Q: What does DD-PBE0 on HSE06 geometries give for a complex of the hydrogen interstitial and a nitrogen dopant on an oxygen site in sapphire (Al₂O₃) (charge +1, spin 1/2, about C1 symmetry, nucleus: Al with 5 O at 1.83 to 1.94 Å, 1 N at 1.93 Å and 1 H at 2.06 Å, 1.93 Å from the atom with the most spin)?
A: The ²⁷Al nuclear quadrupole coupling constant (NQCC) is -3.86 MHz and the ∫(ρ↑ − ρ↓) dV over the atom's Voronoi cell is 0.000 electrons.

Q: What does PBEsol on HSE06 geometries give for a complex of the hydrogen interstitial and the hydrogen interstitial in w-AlN (charge -1, spin 1/2, about C3v symmetry, nucleus: Al with 4 N at 1.84 to 1.91 Å, 3.97 Å from the atom with the most spin, mean of 3 alike) (remark: this charge is never the stable one)?
A: The ²⁷Al nuclear quadrupole coupling constant (NQCC) is 2.69 MHz and the ∫(ρ↑ − ρ↓) dV over the atom's Voronoi cell is 0.017 electrons.